DFT results

## amorphous InGaZnO4 of low density (4.75 g/cm³), O atom (bonded to 1 Ga and 2 Zn; 2.66 Å from the defect) at interstitial H (charge -1; as a hydroxyl; nearest metals Zn at 2.6 Å, In at 2.7 Å, Ga at 2.7 Å, Zn at 2.8 Å and Ga at 2.9 Å)
r2SCAN results
remark: not checked against measurements; a learned potential made the glass; metals trap two of the electrons, and in HSE06 such forms are almost never as stable as charge +1; includes a lasting rearrangement of the glass; without the cell's charged background, about 0.2 eV higher per unit of positive charge; with the core hole its sign may differ
initial-state ΔBE(O 1s) vs. the O mean in the defect-free film: -0.48 eV
defect-induced initial-state shift in the O 1s binding energy of the same atom: -0.23 eV